Computed values

Crystal & Space group & Theory & Density of states at the Fermi level with spin-orbit coupling [per eV per atom] \\
\hline
HfTi2Ni3PdAs4 & Pm & r2SCAN & 0.18 \\
Ba$_2$CaGa$_3$Sn$_4$ & P$\bar{4}$m2 & r2SCAN & 0.47 \\
CoPd$_2$Sn$_6$ & P2$_1$/c & r2SCAN & 0.45 \\
YSc$_2$PtAu$_2$In$_3$ & Amm2 & r2SCAN & 0.43 \\